Crystal; Space group; Method; Remark; Pugh's ratio B/G; P-wave velocity VP [km/s]; Speed of sound (transverse waves) [km/s]; Average sound velocity [km/s]; T_Debye [K]; κ_min [W/(m·K)]
Ba5Sr2Mg; Pmc21; DFT-r2SCAN; metallic, and in good metals electrons carry most of the heat; 1.59; 2.37; 1.39; 1.54; 118; 0.19